Calculated properties

Compound, System, Method, Remark, Shortest distance from the molecule's O to the surface's Ti [Å], Shortest distance from the molecule's C to the surface's Ti [Å], "Vertical position of the precursor's Mo atom relative to the topmost non-hydrogen atom of the unperturbed layer, positive above [Å]", Adsorbate net charge from Bader analysis [e]
bare TiN(100), "Mo(CO)6 adsorbed on a full inhibitor layer of 2,2,6,6-tetramethyl-3,5-heptanedione (enol) (bound by Hthd → C11H19O2* + ½ H2; 1.7 per nm²), less one molecule per cell,, 1.78 nm² cell", r2SCAN+rVV10, its electronic state is in doubt, 2.12, 2.12, -2.0, -1.42